Calculated properties

Q: What does r²SCAN give for Li2NiP2 (P4/mbm)?
A: The ħω_p (intraband, unscreened) is 3.83 eV, the minimum unscreened plasma energy over polarizations is 3.11 eV, the ħω of the lowest plasmon is 18.14 eV, the absorptance averaged over the solar spectrum in the opaque limit is 64 %, the light transmittance τv of a 10 nm layer is 54 % and the spectral width of the indefinite-permittivity range is 0.00 eV.

Task: estimate the r²SCAN result for NdPt3B (P4mm).
Answer: ħω_p (intraband, unscreened) 3.81 eV, minimum unscreened plasma energy over polarizations 3.76 eV, ħω of the lowest plasmon 14.63 eV, absorptance averaged over the solar spectrum in the opaque limit 41 %, light transmittance τv of a 10 nm layer 16 % and spectral width of the indefinite-permittivity range 0.00 eV

Task: estimate the r²SCAN result for SrAu2Zn3 (C2/m).
Answer: ħω_p (intraband, unscreened) 4.59 eV, minimum unscreened plasma energy over polarizations 2.90 eV, ħω of the lowest plasmon 10.07 eV, plasmonic quality factor −ε1/ε2 at 633 nm 0.96, absorptance averaged over the solar spectrum in the opaque limit 26 % and light transmittance τv of a 10 nm layer 28 %

Task: estimate the r²SCAN result for Pd8Ga2Te (Immm).
Answer: ħω_p (intraband, unscreened) 4.18 eV, minimum unscreened plasma energy over polarizations 3.94 eV, plasmonic quality factor −ε1/ε2 at 633 nm 0.28, absorptance averaged over the solar spectrum in the opaque limit 36 %, light transmittance τv of a 10 nm layer 24 % and spectral width of the indefinite-permittivity range 0.00 eV

Q: What does r²SCAN give for Sc5NiPt4 (P4/mmm)?
A: The ħω_p (intraband, unscreened) is 6.71 eV, the minimum unscreened plasma energy over polarizations is 6.21 eV, the ħω of the lowest plasmon is 12.24 eV, the plasmonic quality factor −ε1/ε2 at 633 nm is 0.83, the absorptance averaged over the solar spectrum in the opaque limit is 36 % and the light transmittance τv of a 10 nm layer is 55 %.

Task: estimate the r²SCAN result for VNi6Sn (P4/mmm).
Answer: ħω_p (intraband, unscreened) 2.69 eV, ħω of the lowest plasmon 15.07 eV, plasmonic quality factor −ε1/ε2 at 633 nm 0.29, absorptance averaged over the solar spectrum in the opaque limit 33 %, light transmittance τv of a 10 nm layer 14 % and spectral width of the indefinite-permittivity range 0.00 eV

Task: estimate the r²SCAN result for NbFeGa (Imma).
Answer: ħω_p (intraband, unscreened) 3.62 eV, minimum unscreened plasma energy over polarizations 3.51 eV, ħω of the lowest plasmon 18.87 eV, absorptance averaged over the solar spectrum in the opaque limit 43 %, light transmittance τv of a 10 nm layer 22 % and spectral width of the indefinite-permittivity range 0.00 eV

Task: estimate the r²SCAN result for LaPdCd (P-62m).
Answer: ħω_p (intraband, unscreened) 3.35 eV, minimum unscreened plasma energy over polarizations 2.94 eV, ħω of the lowest plasmon 10.43 eV, plasmonic quality factor −ε1/ε2 at 633 nm 0.51, absorptance averaged over the solar spectrum in the opaque limit 40 % and light transmittance τv of a 10 nm layer 37 %

Task: estimate the r²SCAN result for Zr2NbC2 (C2/m).
Answer: ħω_p (intraband, unscreened) 3.31 eV, minimum unscreened plasma energy over polarizations 2.96 eV, ħω of the lowest plasmon 19.79 eV, absorptance averaged over the solar spectrum in the opaque limit 49 %, light transmittance τv of a 10 nm layer 33 % and spectral width of the indefinite-permittivity range 0.00 eV

Task: estimate the r²SCAN result for Ca2RhGa7 (P-4m2).
Answer: ħω_p (intraband, unscreened) 4.77 eV, minimum unscreened plasma energy over polarizations 3.03 eV, ħω of the lowest plasmon 13.88 eV, absorptance averaged over the solar spectrum in the opaque limit 39 %, light transmittance τv of a 10 nm layer 16 % and spectral width of the indefinite-permittivity range 0.00 eV

Task: estimate the r²SCAN result for SrAu2In5 (Immm).
Answer: ħω_p (intraband, unscreened) 4.88 eV, minimum unscreened plasma energy over polarizations 4.46 eV, ħω of the lowest plasmon 11.01 eV, plasmonic quality factor −ε1/ε2 at 633 nm 0.61, absorptance averaged over the solar spectrum in the opaque limit 29 % and light transmittance τv of a 10 nm layer 16 %

Task: estimate the r²SCAN result for CrMn2Ni (P4/mmm).
Answer: ħω_p (intraband, unscreened) 4.40 eV, minimum unscreened plasma energy over polarizations 4.01 eV, ħω of the lowest plasmon 14.86 eV, absorptance averaged over the solar spectrum in the opaque limit 49 %, light transmittance τv of a 10 nm layer 29 % and spectral width of the indefinite-permittivity range 0.00 eV

Q: What does r²SCAN give for La2RhZn3 (Pmm2)?
A: The ħω_p (intraband, unscreened) is 3.64 eV, the minimum unscreened plasma energy over polarizations is 3.47 eV, the ħω of the lowest plasmon is 11.81 eV, the plasmonic quality factor −ε1/ε2 at 633 nm is 0.62, the absorptance averaged over the solar spectrum in the opaque limit is 34 % and the light transmittance τv of a 10 nm layer is 32 %.

Task: estimate the r²SCAN result for Zr5Pt (Cmmm).
Answer: ħω_p (intraband, unscreened) 3.70 eV, minimum unscreened plasma energy over polarizations 2.97 eV, ħω of the lowest plasmon 15.44 eV, plasmonic quality factor −ε1/ε2 at 633 nm 0.30, absorptance averaged over the solar spectrum in the opaque limit 35 % and light transmittance τv of a 10 nm layer 23 %

Task: estimate the r²SCAN result for BaIn4Sn3 (P4/mmm).
Answer: ħω_p (intraband, unscreened) 5.31 eV, minimum unscreened plasma energy over polarizations 1.98 eV, ħω of the lowest plasmon 11.07 eV, absorptance averaged over the solar spectrum in the opaque limit 34 %, light transmittance τv of a 10 nm layer 18 % and spectral width of the indefinite-permittivity range 0.00 eV

Task: estimate the r²SCAN result for LaRh2GaSb (P4/nmm).
Answer: ħω_p (intraband, unscreened) 3.45 eV, minimum unscreened plasma energy over polarizations 2.82 eV, ħω of the lowest plasmon 13.53 eV, absorptance averaged over the solar spectrum in the opaque limit 46 %, light transmittance τv of a 10 nm layer 28 % and spectral width of the indefinite-permittivity range 0.00 eV

Q: What does r²SCAN give for Zr2PS (R3m)?
A: The ħω_p (intraband, unscreened) is 4.24 eV, the minimum unscreened plasma energy over polarizations is 4.00 eV, the ħω of the lowest plasmon is 19.42 eV, the plasmonic quality factor −ε1/ε2 at 633 nm is 0.34, the absorptance averaged over the solar spectrum in the opaque limit is 43 % and the light transmittance τv of a 10 nm layer is 33 %.

Q: What does r²SCAN give for Sr2Ag4InSn3 (P-4m2)?
A: The ħω_p (intraband, unscreened) is 5.09 eV, the minimum unscreened plasma energy over polarizations is 4.48 eV, the ħω of the lowest plasmon is 11.06 eV, the plasmonic quality factor −ε1/ε2 at 633 nm is 0.95, the absorptance averaged over the solar spectrum in the opaque limit is 36 % and the light transmittance τv of a 10 nm layer is 48 %.

Task: estimate the r²SCAN result for ScZrCoRu (F-43m).
Answer: ħω_p (intraband, unscreened) 4.16 eV, ħω of the lowest plasmon 13.21 eV, absorptance averaged over the solar spectrum in the opaque limit 47 %, light transmittance τv of a 10 nm layer 20 % and avg. Im ε_inter for λ from 800 to 2500 nm 26

Q: What does r²SCAN give for CaAu2Ga2 (I4/mmm)?
A: The ħω_p (intraband, unscreened) is 6.47 eV, the minimum unscreened plasma energy over polarizations is 5.56 eV, the ħω of the lowest plasmon is 11.82 eV, the plasmonic quality factor −ε1/ε2 at 633 nm is 1.0, the absorptance averaged over the solar spectrum in the opaque limit is 27 % and the light transmittance τv of a 10 nm layer is 31 %.

Task: estimate the r²SCAN result for Zn2In (P63/mmc).
Answer: ħω_p (intraband, unscreened) 7.58 eV, minimum unscreened plasma energy over polarizations 7.43 eV, ħω of the lowest plasmon 11.55 eV, plasmonic quality factor −ε1/ε2 at 633 nm 1.9, absorptance averaged over the solar spectrum in the opaque limit 12 % and light transmittance τv of a 10 nm layer 12 %

Task: estimate the r²SCAN result for YPd5Ge (P4/mmm).
Answer: ħω_p (intraband, unscreened) 3.88 eV, minimum unscreened plasma energy over polarizations 3.59 eV, ħω of the lowest plasmon 8.67 eV, onset of interband transitions 0.45 eV, absorptance averaged over the solar spectrum in the opaque limit 46 % and light transmittance τv of a 10 nm layer 17 %

Task: estimate the r2SCAN+rVV10 result for Sr4Pt (Cmce).
Answer: ħω_p (intraband, unscreened) 2.00 eV, minimum unscreened plasma energy over polarizations 1.81 eV, ħω of the lowest plasmon 5.10 eV, plasmonic quality factor −ε1/ε2 at 633 nm 0.95, absorptance averaged over the solar spectrum in the opaque limit 38 % and light transmittance τv of a 10 nm layer 56 %

Q: What does r²SCAN give for Fe2Rh4ZnGa (P4/mmm)?
A: The ħω_p (intraband, unscreened) is 4.25 eV, the ħω of the lowest plasmon is 17.73 eV, the absorptance averaged over the solar spectrum in the opaque limit is 43 %, the light transmittance τv of a 10 nm layer is 13 %, the spectral width of the indefinite-permittivity range is 0.00 eV and the avg. Im ε_inter for λ from 800 to 2500 nm is 18.

Q: What does r²SCAN give for ZrPtSb (Pnma)?
A: The ħω_p (intraband, unscreened) is 3.33 eV, the minimum unscreened plasma energy over polarizations is 3.22 eV, the ħω of the lowest plasmon is 17.43 eV, the absorptance averaged over the solar spectrum in the opaque limit is 48 %, the light transmittance τv of a 10 nm layer is 23 % and the spectral width of the indefinite-permittivity range is 0.00 eV.

Q: What does r²SCAN give for ZrNiAl2 (R-3m)?
A: The ħω_p (intraband, unscreened) is 3.27 eV, the minimum unscreened plasma energy over polarizations is 3.20 eV, the ħω of the lowest plasmon is 16.98 eV, the absorptance averaged over the solar spectrum in the opaque limit is 46 %, the light transmittance τv of a 10 nm layer is 23 % and the spectral width of the indefinite-permittivity range is 0.00 eV.

Task: estimate the r²SCAN result for YHf2B6 (P6/mmm).
Answer: ħω_p (intraband, unscreened) 5.31 eV, minimum unscreened plasma energy over polarizations 5.12 eV, ħω of the lowest plasmon 20.50 eV, absorptance averaged over the solar spectrum in the opaque limit 51 %, light transmittance τv of a 10 nm layer 28 % and spectral width of the indefinite-permittivity range 0.00 eV

Task: estimate the r²SCAN result for Ba2AuZn4Ga3 (P-4m2).
Answer: ħω_p (intraband, unscreened) 4.41 eV, minimum unscreened plasma energy over polarizations 3.31 eV, ħω of the lowest plasmon 10.86 eV, plasmonic quality factor −ε1/ε2 at 633 nm 0.38, absorptance averaged over the solar spectrum in the opaque limit 36 % and light transmittance τv of a 10 nm layer 26 %

Q: What does r²SCAN give for Hf3Cu4Ga2 (C2/m)?
A: The ħω_p (intraband, unscreened) is 3.53 eV, the minimum unscreened plasma energy over polarizations is 3.06 eV, the ħω of the lowest plasmon is 14.14 eV, the plasmonic quality factor −ε1/ε2 at 633 nm is 0.15, the absorptance averaged over the solar spectrum in the opaque limit is 44 % and the light transmittance τv of a 10 nm layer is 33 %.

Task: estimate the r²SCAN result for Mg3Cu2 (P4/mbm).
Answer: ħω_p (intraband, unscreened) 6.28 eV, minimum unscreened plasma energy over polarizations 6.13 eV, ħω of the lowest plasmon 11.41 eV, plasmonic quality factor −ε1/ε2 at 633 nm 2.3, absorptance averaged over the solar spectrum in the opaque limit 15 % and light transmittance τv of a 10 nm layer 25 %

Task: estimate the r²SCAN result for Sc6PdIn2 (P-62m).
Answer: ħω_p (intraband, unscreened) 2.86 eV, minimum unscreened plasma energy over polarizations 1.50 eV, ħω of the lowest plasmon 12.74 eV, plasmonic quality factor −ε1/ε2 at 633 nm 0.03, absorptance averaged over the solar spectrum in the opaque limit 48 % and light transmittance τv of a 10 nm layer 34 %

Task: estimate the r²SCAN result for TaMoIrPt (Pmmm).
Answer: ħω_p (intraband, unscreened) 6.23 eV, minimum unscreened plasma energy over polarizations 6.04 eV, ħω of the lowest plasmon 14.04 eV, absorptance averaged over the solar spectrum in the opaque limit 39 %, light transmittance τv of a 10 nm layer 13 % and spectral width of the indefinite-permittivity range 0.00 eV